| Compound | Space group | System | Theory | Result |
|---|---|---|---|---|
| ordered Cd0.4Zn0.6S | Imm2 | - | PET-OMAD-S (machine-learned potential) | V/N 21.3 Å³ per atom |
| YZn3InO6 | R3m | - | hybrid DFT (HSE06) | computed min. direct gap 2.441 eV |
| Ba3PtO4 | I4/mmm | -1% equibiaxial strain in (001) | DD-r2SCANH | computed energy band gap 3.50 eV |
| Ba2CuZn | R3m | - | DFT (PBEsol) | θD from elastic constants 117.6 K |